Simulation summary

Calculations on Hf12NiBe11HgCs2Te12 (P1) with r²SCAN+rVV10, for its lowest face yield a surface energy γ of 0.23 J m⁻² and a workfunction ϕ of 1.90 eV.

With HSE06, we obtain for MgBeSe2 (I-42d) a theoretical E_g^dir of 3.65 eV, a mass density of 3.72 g/cm^3 and a decomposition energy ΔE_d (compound minus competing phases) of 45 meV atom⁻¹.

With r²SCAN+rVV10, we obtain for a (121) slab of ε-SnCu3 (Pmmn) a surface energy per unit area of 1.3 J m⁻².

With r2SCAN, we obtain for Ge5As4 (Pnma) a ΔH_f of 0.0 eV/atom.

With r²SCAN+rVV10, we obtain for cubic antiperovskite AuRb3O a shear modulus G of 11 GPa and a modulus of elasticity of 28 GPa.

Calculations on TiTaC (P-1) with r2SCAN yield a decomposition energy ΔE_d (compound minus competing phases) of 31 meV atom⁻¹ and a density of states at the Fermi level of 0.50 per eV per atom.

Calculations on scandium tantalum cobalt antimonide (ScTaCo2Sb2) (I-42d) with r2SCAN yield a volume of 18 Å³ per atom.

Calculations on the Zr-Ni-Rh compound Zr2Ni6Rh (C2/m) with r2SCAN (remark: the magnetic order is undecided) yield a magnetic moment of 0.1 Bohr magnetons per atom.

With HSE06, we obtain for barium strontium tantalum oxide (BaSrTa2O7) (Immm) a theoretical E_g^dir of 4.21 eV and a theoretical band gap in the presence of spin-orbit coupling of 3.74 eV.

With r2SCAN, we obtain for Sr4H2O3 (R-3m) a compression modulus of 69 GPa.

Calculations on YSiTe3 (R-3) with r²SCAN+rVV10 yield a mass density of 4.99 g/cm^3, a decomposition energy ΔE_d (compound minus competing phases) of 5 meV atom⁻¹ and an E_coh of 4.22 eV/atom.

With r2SCAN, we obtain for the (021) surface of Na4ZnTeO6 (C2/m) (remark: perhaps lowered by a distortion) a surface energy per unit area of 0.9 J m⁻².